Compound & Symmetry & System & Functional & Remark & Result \\
\hline
AuSn & P63/mmc & slip by 1/3[2-1-10] on (01-11), between atomic planes 1.30 Å apart & LDA on r2SCAN geometries & not checked against measurements & unstable stacking fault energy γ_usf with in-plane relaxation also allowed 400 mJ/m² \\
germanium & Fd-3m & slip by 1/2[1-10] on (111), in the shuffle set, with 10×10²⁰ free holes per cm³ & LDA on r2SCAN geometries & not checked against measurements & unstable stacking fault energy γ_usf with in-plane relaxation also allowed 1197 mJ/m² \\
indium & I4/mmm & slip by [010] on (001) & PBEsol on r2SCAN geometries & not checked against measurements & unstable stacking fault energy γ_usf with relaxation only normal to the slip plane 53.7 mJ/m² \\
WSi2 & I4/mmm & slip by [100] on (010), between atomic planes 1.61 Å apart & LDA on r2SCAN geometries & not checked against measurements & unstable stacking fault energy γ_usf with relaxation only normal to the slip plane 2488 mJ/m² \\
zinc(II) sulfide & F-43m & slip by 1/2[110] on (001), between atomic planes 1.35 Å apart & DFT (r2SCAN) & not checked against measurements & unstable stacking fault energy γ_usf with relaxation only normal to the slip plane 1988 mJ/m²; position of the unstable stacking fault as a fraction of the slip vector (normal relaxation only) 0.5; ideal shear strength (atoms relaxed only normal to the slip plane) 17.66 GPa \\
NiAl & Pm-3m & slip by [001] on (110) & RPBE on r2SCAN geometries & not checked against measurements & unstable stacking fault energy γ_usf with in-plane relaxation also allowed 653 mJ/m² \\
aluminum arsenide & F-43m & slip by 1/6[11-2] on (111), in the glide set, with 2×10²⁰ free electrons per cm³ & HSE06 on r2SCAN geometries & not checked against measurements & unstable stacking fault energy γ_usf with relaxation only normal to the slip plane 1353 mJ/m²; generalized stacking fault energy (GSFE) at the end of the slip path, relaxed only normal to the fault plane 29.3 mJ/m² \\
nickel germanide & Pnma & slip by [010] on (101), between atomic planes 1.47 Å apart, axes b < a < c & LDA on r2SCAN geometries & not checked against measurements & unstable stacking fault energy γ_usf with relaxation only normal to the slip plane 1365 mJ/m² \\